Calculated properties

At the GGA-PBEsol level, TaW2CN2 [P-6m2] (remark: without LO-TO splitting) shows a highest zone-center phonon frequency of 702 cm⁻¹.
According to PBE+D3, BiCs2O4Sb [C2, No. 5] (C2 ordering, 100% unlike pairs) has a computed band gap of 2.21 eV.